* Ga2In6Sb5PAs2 (space group Cm): MACE-MPA-0+D3(BJ) (machine-learned potential) V/N 30.5 Å³/atom
* double perovskite Ca2OsInO6, F_i× center, 40-atom cell: r²SCAN (remark: not the ground state) total spin moment m_s of the cell 11 Bohr magnetons, maximum site-projected spin moment 1.561 Bohr magnetons
* Co2 Y1 Zn1 (space group R3m), Zn_Co× center (site 1 of 2), 32-atom cell: PBEsol+DMFT largest paramagnetic-state d-shell local moment at long times 0.617 Bohr magnetons, largest instantaneous d-shell moment m_inst 1.502 Bohr magnetons
* C2 Cr2 Hf3 N3 (space group R3m), O_N center (site 1 of 3), 1 in 12: HSE06 total spin moment m_s of the cell 21.11 Bohr magnetons, maximum site-projected spin moment 2.574 Bohr magnetons